Computed values

PBE0-D3(BJ) on r2SCAN+rVV10 geometries predicts that the reaction Si-Si + H2 → Si-H + H-Si of one molecule with one Si-Si bond in a-SiC:H (42 at.% H, Si40C44H60) (selected typical bond: 2.28 Å, target Si coordination: 2 C and 2 Si, leaving Si coordination: 3 C and 1 Si, angles to the bond at the leaving atom: 103°, 112°, 117°) (remark: the same calculation in r2SCAN+rVV10 missed its lab check on reaction energies; the glass is a bond-switching model) has an E(product) − E(empty glass) − E(free molecule) of 0.79 eV.
ωB97M-V//r2SCAN+rVV10 gives the reaction O-H* + MoOCl4 → O-MoCl4(OH)* on amorphous Ta2O5 with 4.7 OH per 100 Å² of surface (1.27 nm² periodic slab model) (remark: not checked against measurements; one patch of a glass that a learned potential made; the slab has a lower form) an energy change of reaction from isolated reactants to adsorbed products of -0.65 eV.